According to LAK on r2SCAN geometries, a Zn atom (bonded to 4 O; 3.82 Å from the defect) at interstitial H (charge -1; as H on metal; nearest metals Zn at 1.7 Å, In at 1.9 Å, Zn at 2.2 Å, Zn at 3.3 Å and In at 3.5 Å) in amorphous In-Ga-Zn oxide (In:Ga:Zn = 5:1:6) (remark: such values missed their lab check; a learned potential made the glass; usually not the lowest form at this charge) has a ⁶⁷Zn C_Q of 21.7 MHz.
According to LAK on r2SCAN geometries, a Zn atom (bonded to 4 O; 3.65 Å from the defect) at interstitial H (charge -1; as H on metal; nearest metals Zn at 1.6 Å, Zn at 1.8 Å, Zn at 3.0 Å, Zn at 3.6 Å and Ga at 3.7 Å) in amorphous In-Ga-Zn oxide (In:Ga:Zn = 3:1:2) (remark: such values missed their lab check; a learned potential made the glass; usually not the lowest form at this charge; includes a lasting rearrangement of the glass) has a ⁶⁷Zn C_Q of 13.0 MHz.